First-principles data

added Sb atom in a-Si:H (H content 10 at.%), charge state -1, EF at midgap, averaged over the lowest-energy site of each cell
functional: HSE06 on r2SCAN geometries
remark: not checked against measurements; a learned potential made the glass; the glass settled further in some cells
incorporation energy relative to an isolated Sb atom: -2.46 eV

diamond (C), silicon–vacancy pair (Si_C–V_C), charge -1, spin 1/2, about C2h symmetry, nucleus: C with 4 C at 1.54 to 1.56 Å, 2.49 Å from the atom with the most spin, mean of 4 alike
functional: DFT-HSE06
A(¹³C) principal value (smallest in magnitude): 4.60 MHz
¹³C hyperfine principal value A2 (intermediate in magnitude): 4.72 MHz
largest-magnitude principal value of the ¹³C hyperfine tensor: 9.38 MHz
core-polarization contribution to the ¹³C isotropic hyperfine coupling constant: -1.59 MHz

gaseous SnMe, name: methyltin
functional: binary-encounter-Bethe (BEB) theory on G0W0 levels//ωB97X-D3(BJ)
remark: not checked against measurements
total electron-impact ionization cross section at 50 eV: 8.71 Å²
total electron-impact ionization cross section at 70 eV: 8.46 Å²
total electron-impact ionization cross section at 100 eV: 7.67 Å²
total electron-impact ionization cross section at 200 eV: 5.54 Å²
total electron-impact ionization cross section at 500 eV: 3.03 Å²
total electron-impact ionization cross section at 1000 eV: 1.78 Å²

ZrC in Fm-3m, vacancy-assisted silicon migration, substitutional on the C site, paired with a C vacancy, chemical potentials limited by the elemental phases or spontaneous vacancy formation, competing compounds neglected
functional: RPBE on r2SCAN geometries
remark: the same calculation in r2SCAN missed its lab check; diffusion in real samples may be far faster
Q with thermal equilibrium vacancies (Zr-rich limit): 2.35 eV
Q with thermal equilibrium vacancies (C-rich limit): 3.23 eV

a-In-Zn-O (cation ratio In:Zn = 1:5), Zn atom (bonded to 5 O; 3.47 Å from the defect) at interstitial H (charge -1; as H on metal; nearest metals Zn at 1.7 Å, In at 1.9 Å, Zn at 2.7 Å, Zn at 2.8 Å and Zn at 3.0 Å)
functional: LAK on r2SCAN geometries
remark: such values missed their lab check; a learned potential made the glass; usually not the lowest form at this charge; includes a lasting rearrangement of the glass; the sign means little, as η is near 1
⁶⁷Zn quadrupole coupling C_Q (eQV_zz/h): -12.2 MHz

a-In-Ga-O (cation ratio In:Ga = 3:1), metal atom (of those within 4 Å) whose 1s level changes most at an O vacancy (charge +2)
functional: HSE06 on r2SCAN geometries
remark: such values missed their lab check, which had only other elements; a learned potential made the glass; some sites aren't minima in HSE06; some sites include a lasting rearrangement of the glass
site-averaged magnitude of C_Q for ¹¹⁵In coordinated to 6 O (5 sites): 196 MHz

bromellite (BeO), potassium atom occupying a beryllium lattice site, chemical potentials referenced to the elemental phases
functional: rev-vdW-DF2 with HSE06 band edges
remark: not converged with the cell's size; not checked against measurements
formation energy with the Fermi level at midgap: 7.45 eV
stable charge state q at midgap EF: -1 e

Y-doped wurtzite Al0.67Sc0.33N with Y on 16.7% of cation sites, film orientation (0001), +3% biaxial strain, single quasi-random Al24Sc16Y8N48 supercell, lowest unconstrained path located for switching 48 formula units
functional: r2SCAN+rVV10
remark: not checked against measurements
activation barrier for ferroelectric switching: 22.7 meV per formula unit

protonolysis reaction WO2(CH3O)Cl(g) + CH3OH(g) → WO2(CH3O)2(g) + HCl(g)
functional: transition-state theory with Eckart tunneling on ωB97M-V//ωB97X-D3(BJ)
remark: this method missed its lab check on rates
log10 of the reaction efficiency k/k_coll at 100 °C in the high-pressure limit: -8.6
log10 of the reaction efficiency k/k_coll at 200 °C in the high-pressure limit: -8.0
log10 of the reaction efficiency k/k_coll at 300 °C in the high-pressure limit: -7.6
log10 of the reaction efficiency k/k_coll at 400 °C in the high-pressure limit: -7.2

HfZrO4 in Pc, gallium–scandium complex (Ga_Hf–Sc_Hf), polar orthorhombic phase, Hf and Zr in alternate (001) planes, charge -1, spin 1/2, about C1 symmetry, nucleus: Zr with 7 O at 2.02 to 2.34 Å, 2.34 Å from the atom with the most spin
functional: DFT-HSE06
remark: this charge is never the stable one; the isotropic part is numerically unsure by about 3 MHz; the isotropic part lacks core polarization
A(⁹¹Zr) principal value (smallest in magnitude): 5.88 MHz
zirconium-91 principal hyperfine coupling (intermediate in magnitude): 6.65 MHz
⁹¹Zr principal hyperfine coupling constant of largest magnitude: 7.18 MHz

Si(111), with one F on each top Si atom, Al atom (in C2H6AlCl; bonded to 2 C and Cl, and to F of the surface) of reacted AlMe2Cl (turned into C2H6AlClF (with F from the slab, on Si)), coverage 0.87 per nm²
functional: HSE06 ΔSCF on r2SCAN+rVV10 geometries
remark: not checked against measurements; an idealized termination; other products may be lower
Al 2p3/2 XPS chemical shift vs. gas-phase Al(CH3)2Cl (its Al bonded to 2 C and Cl): -0.82 eV

1L-WSe2, one impact of a neutral 25 eV Xe atom, incident along the normal, aimed at a point 0.1 Å from the highest W atom, on a line that passes 1.84 Å from Se at the top and 1.87 Å from Se at the top, slab at 0 K, at the moment of the greatest force on the projectile
functional: r2SCAN+rVV10 on r2SCAN geometries
remark: not checked against measurements; one trajectory, not a mean
potential energy referenced to the undisturbed surface and a distant projectile: 14.46 eV

a-In-Zn-O (cation ratio In:Zn = 1:1), O atom (bonded to 2 In and 2 Zn; 2.81 Å from the defect) at an O vacancy (charge +2; the missing O was bonded to 2 In and 2 Zn; nearest metals In at 2.4 Å, In at 2.7 Å, Zn at 2.7 Å, Zn at 2.7 Å and Zn at 2.7 Å)
functional: HSE06 on r2SCAN geometries
remark: such values missed their lab check; a learned potential made the glass
¹⁷O quadrupolar coupling constant C_Q: -2.59 MHz

solid Ca(dme)(C5H5)2, molecular crystal, space group Fdd2, 2 formula units per primitive cell
functional: rev-vdW-DF2
remark: this method missed its lab check on differences between like compounds; melting and decomposition are ignored; this method overstates metal-organics' vapor pressures, on average over tenfold; this functional's sublimation energies depend on the pseudopotentials
base-10 logarithm of the vapor pressure in Pa at 25 °C: -6.3
base-10 logarithm of the vapor pressure in Pa at 150 °C: 0.5
base-10 logarithm of the vapor pressure in Pa at 200 °C: 2.2
base-10 logarithm of the vapor pressure in Pa at 250 °C: 3.5
T_subl at p_sat = 1 Torr: 472 K

wurtzite AlN in P63mc, B on Al's site next to Ge on Al's site, charge 0, spin 1/2, about C1 symmetry, nucleus: Al with 4 N at 1.88 to 1.89 Å, 3.18 Å from the atom with the most spin
functional: r2SCAN on HSE06 geometries
remark: this charge is never the stable one; the isotropic part lacks core polarization
a_iso(²⁷Al): 17.4 MHz
²⁷Al anisotropic hyperfine constant b (A∥ = a + 2b): 1.39 MHz

a-Ga-Zn-O (cation ratio Ga:Zn = 2:1), O atom (bonded to 2 Ga and 1 Zn; 3.91 Å from the defect) at an O vacancy holding one H (charge -1; as H on metal; the missing O was bonded to 3 Ga; nearest metals Ga at 1.5 Å, Ga at 1.7 Å, Ga at 2.1 Å, Zn at 3.6 Å and Ga at 3.6 Å)
functional: HSE06 on r2SCAN geometries
remark: such values missed their lab check; a learned potential made the glass; metals trap two of the electrons
¹⁷O quadrupolar coupling constant C_Q: 5.24 MHz

HCHO on Cl-precovered Rh(111) (6.0 Cl/nm²), 1.01 nm² of surface per periodic cell
functional: rev-vdW-DF2
remark: this method missed its lab check on clean surfaces
adsorption energy E_ads (negative = bound): -0.64 eV
coverage-induced change in adsorption energy from the clean surface (positive if weaker): 0.49 eV

a-In-Ga-O (cation ratio In:Ga = 1:5), O atom (bonded to 1 In and 2 Ga; 3.10 Å from the defect) at interstitial H (charge +1; as a hydroxyl; nearest metals Ga at 2.4 Å, In at 2.6 Å, Ga at 2.7 Å, Ga at 2.9 Å and Ga at 3.0 Å)
functional: LAK on r2SCAN geometries
remark: such values missed their lab check; a learned potential made the glass
¹⁷O quadrupolar coupling constant C_Q: 5.44 MHz

a free-standing (001) film of 6 cation layers cut from tetragonal (P42/nmc) HfO2, indexed on a 3.6 × 3.6 × 5.2 Å cell, with 2 NH3 taken up on each face per 25 Å² cell
functional: PBEsol on r2SCAN+rVV10 geometries
remark: not checked against measurements; the bare film is only metastable; it may have no barrier to the lower form; only metastable
E_ads per NH3 on the clean slab (negative if exothermic): -0.790 eV

the reaction MoO2I* → MoOI* + O* on Mo(111)
functional: harmonic transition-state theory on RPBE//rev-vdW-DF2
log₁₀(k_−1/s⁻¹), reverse step, per site with θ = 1 for each reacting adsorbate, T = 300 °C: 9.4

bond-breaking step SiI3N(CH3)2* → N(CH3)2* + SiI3* on the Mo/Si-terminated (110) slab of tetragonal MoSi2
functional: harmonic transition-state theory on r2SCAN+rVV10//rev-vdW-DF2
remark: the same calculation in rev-vdW-DF2 missed its lab check on barriers
log10 of the forward rate coefficient in s⁻¹ at 200 °C: 0.2
log10 of the forward rate coefficient in s⁻¹ at 300 °C: 2.4
log10 of the forward rate coefficient in s⁻¹ at 400 °C: 4.0
log₁₀(k_−1/s⁻¹), reverse step, per site with θ = 1 for each reacting adsorbate, T = 300 °C: -0.9
log₁₀ of the surface reaction probability per collision from the gas phase at 300 °C: 0.0

reaction SiH3CH3* → CH3* + SiH3* on Si-terminated MnP-type RhSi(011) (axes b < a < c) precovered with 8.8 Cl per nm², 1.58 nm² of surface per periodic cell
functional: RPBE//rev-vdW-DF2
remark: not checked against measurements; a pose with a barely broken bond is lower; an adsorbed state may be short-lived
ΔrE for separately adsorbed species: 0.95 eV

zincblende GaAs in F-43m, gallium–gallium complex (Ga_As–Ga_As), charge +1, spin 1/2, about Cs symmetry, nucleus: As with 4 Ga at 2.45 to 2.47 Å, 3.39 Å from the atom with the most spin, mean of 2 alike
functional: DFT-HSE06
remark: the ground state is unsure
eQV_zz/h at the ⁷⁵As nucleus: 47.7 MHz
asymmetry parameter η: 0.64
N↑ − N↓ in the atom's Voronoi cell: 0.060 electrons
site-projected net spin of s character (PAW sphere): 0.003 electrons
p-projected spin magnetization within the atom's PAW sphere: 0.032 electrons
d-orbital spin population in the atom's PAW sphere: 0.001 electrons

(100) face of TiN with no adsorbed species, one impact of a neutral 15 eV Ar atom, perpendicular impact, aimed 1.08 Å laterally from a surface N at the very top and 1.12 Å from a Ti atom 0.2 Å beneath the top, 0 K slab
functional: r2SCAN molecular dynamics
remark: one trajectory, not a mean
Ar projectile depth at deepest penetration (from the topmost host atom, positive downward): -1.01 Å
nearest approach of the impinging particle to any nitrogen atom: 1.98 Å
nearest approach of the impinging particle to any titanium atom: 1.81 Å
highest recoil energy among the slab's titanium atoms: 3.68 eV
highest recoil energy among the slab's nitrogen atoms: 1.70 eV

wurtzite Al0.67Sc0.33N(0001) film sandwiched between Ti-terminated TiN(111) electrodes under short-circuit conditions, 8 cation planes thick, ordered alloy with zigzag chains of the rarer cation, rock-salt TiN strained to fit the film, single domain, with In in place of all the outermost cations at its top interface, polarized away from the top interface
functional: r2SCAN+rVV10
remark: not checked against measurements; the electrode is strained by up to 5.6%; an interface reacted
Ez in the film (+z along the out-of-plane polarization): -1.6 MV/cm

Si0.5Ge0.5(100), with OH on each dimer's Si and H on its Ge, on alternate sides of the row, band of the Ge-H stretch of GeH bonded to Ge and two Si (one mode per cell) at the reacting site after the step O-H* + MoO2Cl2 → O-MoO2Cl* + HCl, 1.2 nm² cell
functional: DFT-PBEsol
remark: one random arrangement of the alloy; the product may have lower forms
harm. freq.: 2028 cm^-1

MgZnSe2 in P-4m2, manganese atom occupying a zinc lattice site, ordered alloy, elemental reference states for all atomic chemical potentials
functional: r2SCAN+rVV10 with HSE06 band edges
remark: not checked against measurements
formation energy with the Fermi level at midgap: -0.28 eV
stable charge state q at midgap EF: 0.00 e

amorphous In-Zn oxide (In:Zn = 1:2), O atom (bonded to 1 In and 3 Zn; 2.78 Å from the defect) at an O vacancy holding two H (charge 0; as two H on metals; the missing O was bonded to 2 In and 2 Zn; nearest metals Zn at 1.9 Å, In at 2.4 Å, Zn at 2.6 Å, In at 2.8 Å and Zn at 3.0 Å)
functional: LAK on r2SCAN geometries
remark: such values missed their lab check; a learned potential made the glass
¹⁷O quadrupolar coupling constant C_Q: 1.36 MHz

Ni substituting for Rh at the Σ5 (310)[001] symmetric tilt grain boundary in CsCl-type RhAl, one solute atom per 0.84 nm²
functional: RPBE
remark: not checked against measurements
energy change on moving the solute from a substitutional site in bulk RhAl to the most stable segregation site: -0.56 eV

gas-phase dissociation Cu(nacnac)(N2)⁺ → Cu(nacnac)⁺ + N2, nacnac: N,N'-dimethyl-2,4-pentanediiminato
functional: ωB97M-V//ωB97X-D3(BJ)
remark: not checked against measurements
energy change on dissociation at 0 K: 0.62 eV

vacancy-mediated diffusion of substitutional Mg paired with a vacancy on the Ru sublattice along the Σ3 (111)[1-10] symmetric tilt boundary of CsCl-type RuAl
functional: DFT-r2SCAN
remark: not checked against measurements
E_seg relative to the same defect in bulk RuAl (negative = bound): -1.23 eV

ZrSi2 in Cmcm, iron atom occupying a zirconium lattice site
functional: DFT-r2SCAN
remark: not checked against measurements; may not be converged with the cell's size
solution energy of Fe relative to bulk Fe and bulk Zr: 3.52 eV